Simulation summary

Q: What does PBEsol on HSE06 geometries give for P on Si's site next to interstitial C in 4H-SiC (P63mc) (4H polytype, charge 0, spin 1/2, on the hexagonal site of Si, about Cs symmetry, nucleus: C with 1 P at 1.80 Å and 3 Si at 1.88 to 1.93 Å, 2.84 Å from the atom with the most spin, mean of 2 alike)?
A: The isotropic HFCC for ¹³C is 33.0 MHz, the axial component b of the carbon-13 hyperfine tensor (A∥ = a + 2b) is 2.83 MHz and the atomic spin population (Voronoi partitioning) is 0.030 electrons.